Simulation summary

We ran r2SCAN on orthorhombic NbTa₂Ge₆ in C222, orthorhombic and found that its density of states within about 0.2 eV of the Fermi energy is 0.375 states/eV per atom.
We ran LDA on cubic TaRbF₃ in Pm-3m, cubic and found that its density of states within about 0.2 eV of the Fermi energy is 1.108 states/eV per atom.
We ran MGGAC on hexagonal ZnPtBa in P-6m2, hexagonal and found that its density of states within about 0.2 eV of the Fermi energy is 0.366 states/eV per atom and its average Fermi velocity is 5.674 10⁵ m/s.
We ran HSE06 on tetragonal InAg₃Ba in I4mm, tetragonal and found that its density of states within about 0.2 eV of the Fermi energy is 0.357 states/eV per atom.
When tetragonal Ga₄Al₂Ca in I4/mmm, tetragonal is calculated with LDA, the density of states within about 0.2 eV of the Fermi energy is 0.404 states/eV per atom.
When orthorhombic PtNb in Amm2, orthorhombic is calculated with r²SCAN+rVV10, the density of states within about 0.2 eV of the Fermi energy is 0.860 states/eV per atom.
We ran rSCAN on tetragonal TiZrGe₂Sb₂ in P4mm, tetragonal and found that its density of states within about 0.2 eV of the Fermi energy is 0.380 states/eV per atom.
When tetragonal Sn₂ZnY in P4/nmm, tetragonal is calculated with r2SCAN, the density of states within about 0.2 eV of the Fermi energy is 0.377 states/eV per atom.
When tetragonal SnAgNiPd in I-4m2, tetragonal is calculated with revTPSS, the density of states within about 0.2 eV of the Fermi energy is 0.479 states/eV per atom and the average Fermi velocity is 7.434 10⁵ m/s.
We ran HISS+SOC on trigonal Al₂VTi₃N₂ in P3m1, trigonal and found that its density of states within about 0.2 eV of the Fermi energy is 0.350 states/eV per atom.
When MgZr3 in I4/mmm (+1.5% biaxial strain in the (001) plane, other dimensions held) is calculated with r2SCAN (remark: doubtful: the average over energy may be far from the value at the Fermi level itself, and can even change the other way), the density of states within about 0.2 eV of the Fermi energy is 0.813 states/eV per atom.
We ran HSE06 on cubic Fe₅Hf in F-43m, cubic and found that its density of states within about 0.2 eV of the Fermi energy is 0.190 states/eV per atom, its spin polarization near the Fermi level is 33.62 %, its arithmetic mean of the Voigt and Reuss shear moduli is 86.32 GPa, its Young's modulus E in the Hill approximation is 218.0 GPa, its second-order elastic constant C11 is 260.4 GPa and its second-order elastic constant C12 is 99.34 GPa.
When hexagonal Mo₃Ru₂N₅ in P-6m2, hexagonal is calculated with r2SCAN, the density of states within about 0.2 eV of the Fermi energy is 0.606 states/eV per atom.
We ran WC+SOC on tetragonal LuMg₂Sr in P4/mmm, tetragonal and found that its density of states within about 0.2 eV of the Fermi energy is 1.077 states/eV per atom.
When orthorhombic Al₃Au₂PtTi₂Hf in Amm2, orthorhombic is calculated with PBEsol, the density of states within about 0.2 eV of the Fermi energy is 0.456 states/eV per atom, the arithmetic mean of the Voigt and Reuss shear moduli is 65.14 GPa, the Young's modulus E in the Hill approximation is 171.3 GPa, the ν_H is 0.315, the longitudinal wave speed c_L in a polycrystal is 4.817 km s⁻¹ and the v_t (polycrystal) is 2.503 km s⁻¹.
When La2Cd4Zn2GaSn in C222 is calculated with LAK, the density of states within about 0.2 eV of the Fermi energy is 0.327 states/eV per atom.
We ran mBEEF on orthorhombic ordered Zr₀.₇₅Hf₀.₂₅N in Pmm2, orthorhombic and found that its density of states within about 0.2 eV of the Fermi energy is 0.260 states/eV per atom.
We ran r2SCAN on rhombohedral Sn₂AsS in R-3m, rhombohedral and found that its density of states within about 0.2 eV of the Fermi energy is 0.474 states/eV per atom and its average Fermi velocity is 7.006 10⁵ m/s.
When orthorhombic MoNbZr in Imma, orthorhombic is calculated with HSEsol, the density of states within about 0.2 eV of the Fermi energy is 0.871 states/eV per atom.
When L12 Co₃V is calculated with AM05+SOC, the density of states within about 0.2 eV of the Fermi energy is 0.909 states/eV per atom.
We ran LAK on trigonal Mo₂TaSiC₄ in P3m1, trigonal and found that its density of states within about 0.2 eV of the Fermi energy is 0.122 states/eV per atom.
As measured, unstrained Pt3V (phase not stated) has an ordered moment of 1 μB (for V, 1.7 K, atomically ordered). We ran GAM on cubic Pt₃V in Pm-3m, cubic (uniaxial strain ε = -1.5% along [001]) and found that its density of states within about 0.2 eV of the Fermi energy is 1.222 states/eV per atom, its spin polarization near the Fermi level is 75.38 %, its largest atomic spin magnetic moment is 1.578 μ_B, its energy relative to the unstrained structure is 2.145 meV per atom and its uniaxial stress σ (positive in tension) is -2.765 GPa.
When trigonal Ge₃Si₂C in P3m1, trigonal (+0.5% isotropic strain within the (10-10) plane) is calculated with PBEsol, the density of states within about 0.2 eV of the Fermi energy is 0.095 states/eV per atom, the energy relative to the unstrained structure is 0.556 meV per atom and the average in-plane stress (tensile positive) is 0.976 GPa.
When orthorhombic AlPtSr₂ in Amm2, orthorhombic is calculated with r2SCAN, the density of states within about 0.2 eV of the Fermi energy is 0.620 states/eV per atom, the average Fermi velocity is 4.458 10⁵ m/s, the isotropically averaged Drude plasma energy is 3.671 eV and the direction-averaged ρλ is 19.98 10⁻¹⁶ Ω m².
We ran PBEsol on Ba2AgAuSb2 in P-6m2 and found that its density of states within about 0.2 eV of the Fermi energy is 0.097 states/eV per atom, its arithmetic mean of the Voigt and Reuss shear moduli is 29.30 GPa, its Young's modulus E in the Hill approximation is 73.22 GPa, its second-order elastic constant C11 is 112.5 GPa, its second-order elastic constant C12 is 42.98 GPa and its second-order elastic constant C13 is 25.72 GPa.
When VMo3Ga2C2 in P3m1 is calculated with HSE06, the density of states within about 0.2 eV of the Fermi energy is 0.502 states/eV per atom.
We ran rev-vdW-DF2 on tetragonal PdWHf₂ in P4/mmm, tetragonal and found that its density of states within about 0.2 eV of the Fermi energy is 0.664 states/eV per atom and its average Fermi velocity is 4.554 10⁵ m/s.
We ran optB88-vdW on cubic SnRuNb₆ in Pm-3, cubic and found that its density of states within about 0.2 eV of the Fermi energy is 0.912 states/eV per atom.
When tetragonal LiTi₂Sb₃ in P-4m2, tetragonal is calculated with OFR2, the density of states within about 0.2 eV of the Fermi energy is 0.639 states/eV per atom.
When hexagonal SnMg₄C₂Sb in P-6m2, hexagonal is calculated with r2SCAN, the density of states within about 0.2 eV of the Fermi energy is 0.672 states/eV per atom.
In experiments on unstrained GaFe3 (Fm-3m), the ordered moment is 2.18 μB (for Fe, 298 K, site D). We ran r2SCAN on D019 GaFe₃ (uniaxial strain ε = -0.8% along [0001]) and found that its density of states within about 0.2 eV of the Fermi energy is 0.571 states/eV per atom, its spin polarization near the Fermi level is -29.42 %, its largest atomic spin magnetic moment is 2.620 μ_B, its energy relative to the unstrained structure is 0.681 meV per atom and its uniaxial stress σ (positive in tension) is -2.252 GPa.
We ran PBEsol on tetragonal Pt₂RhSc in P4/mmm, tetragonal (uniaxial strain ε = +1% along [100]) and found that its density of states within about 0.2 eV of the Fermi energy is 0.816 states/eV per atom, its average Fermi velocity is 4.302 10⁵ m/s, its energy relative to the unstrained structure is 1.029 meV per atom and its uniaxial stress σ (positive in tension) is 2.234 GPa.